First-principles data

## Al2AsPRb2 (P2/c), superlattice with 2/2 periodicity
HSE06 results
calculated electronic band gap: 1.10 eV